DFT results

1. MnCo2Pd (P4mm), at 6 GPa: r2SCAN meta-GGA net spin moment 1.95 Bohr magnetons per atom
2. CrPbF₆ (R3̄), using the PbMoF₆ cell parameters: MGGAC net spin moment 0.25 Bohr magnetons per atom
3. MnBaSi (P4/nmm): vdW-DF-cx net spin moment 0.98 Bohr magnetons per atom
4. InCu₄Mn (F4̄3m), +2% uniaxial deformation along [110]: r2SCAN meta-GGA net spin moment 0.70 Bohr magnetons per atom
5. Co2ZnSn (Fm-3m), +1.6% biaxial strain in the (110) plane: r2SCAN meta-GGA net spin moment 0.33 Bohr magnetons per atom
6. RuKO₃ (P2₁/m): optPBE-vdW net spin moment 0.20 Bohr magnetons per atom
7. SnNiO₃ (R3̄), uniaxial ε_[112̄0] = -2.25%, ε_⊥ = 0: DFT (PBEsol) net spin moment 0.40 Bohr magnetons per atom
8. Ni₅Pt (P6̄m2), under biaxial strain of -1.5% in the (0001) plane: DFT (PBEsol) net spin moment 0.59 Bohr magnetons per atom